Calculated properties

Q: What does r2SCAN meta-GGA give for La3Ni2In4 (C2/m)?
A: The plasma frequency is 2.35 eV, the rms Fermi velocity is 3.50 ×10⁵ m/s, the resistivity times mean free path is 33.7 ×10⁻¹⁶ Ω m², the lowest plasma frequency is 1.60 eV, the highest plasma frequency is 3.16 eV and the resistivity times mean free path along best axis is 20.4 ×10⁻¹⁶ Ω m².

Q: What does r2SCAN meta-GGA give for La3Pt8Ga (R3m)?
A: The plasma frequency is 2.98 eV, the rms Fermi velocity is 3.24 ×10⁵ m/s, the resistivity times mean free path is 19.8 ×10⁻¹⁶ Ω m², the lowest plasma frequency is 2.93 eV, the highest plasma frequency is 3.00 eV and the resistivity times mean free path along best axis is 19.1 ×10⁻¹⁶ Ω m².